Calculated properties

formula; space group; theory; result
EuMg2Al2N4; Cm; r2SCAN; "Vzz(Eu) -3.69 ×10²¹ V/m²; Eu quadrupolar asymmetry parameter ηQ 0.88; magnitude of the Eu quadrupole coupling constant 80.6 MHz; highest Eu NQR frequency 21.7 MHz"
monoclinic La3Pd4Zn2; C2/m, monoclinic; r2SCAN; "reflectivity (450 nm) 44 %; reflectivity (550 nm) 44 %; reflectivity (633 nm) 53 %; reflectivity (650 nm) 55 %"
BaCeCl5; C2/c; r²SCAN+U; "Vzz(Ba) 4.43 ×10²¹ V/m²; Ba quadrupolar asymmetry parameter ηQ 0.19; magnitude of the Ba quadrupole coupling constant 25.3 MHz; highest Ba NQR frequency 12.7 MHz"
tetragonal CaNi4Ga8; I4/mmm, tetragonal; r2SCAN; "single-crystal elastic constant C11 226 GPa; single-crystal elastic constant C12 80.4 GPa; single-crystal elastic constant C13 65.4 GPa; single-crystal elastic constant C33 218 GPa; single-crystal elastic constant C44 62.3 GPa; single-crystal elastic constant C66 61.2 GPa"
Zr3TaV8; R3m; r2SCAN; "⟨q_Bader⟩(Zr) 1.04 e; ⟨q_Bader⟩(Ta) -0.10 e; ⟨q_Bader⟩(V) -0.38 e"
hexagonal LaRh6Sn3Si; P-6m2, hexagonal; r2SCAN; "Vzz(La) -4.25 ×10²¹ V/m²; La quadrupolar asymmetry parameter ηQ 0.00; magnitude of the La quadrupole coupling constant 21.2 MHz; highest La NQR frequency 4.53 MHz; Vzz(Sn) 12.0 ×10²¹ V/m²; Sn quadrupolar asymmetry parameter ηQ 0.56"
orthorhombic CaLaGa2; Amm2, orthorhombic; r2SCAN; "imaginary dielectric function ε2 (interband only) at 0.5 eV 32; imaginary dielectric function ε2 (interband only) at 0.75 eV 26; imaginary dielectric function ε2 (interband only) at 1 eV 18; imaginary dielectric function ε2 (interband only) at 1.25 eV 25; imaginary dielectric function ε2 (interband only) at 1.5 eV 23; imaginary dielectric function ε2 (interband only) at 2 eV 19"
monoclinic titanium pyroarsenate (TiAs2O7); C2/c, monoclinic; r2SCAN; "⟨q_Bader⟩(Ti) 2.45 e; ⟨q_Bader⟩(As) 2.91 e; ⟨q_Bader⟩(O) -1.18 e"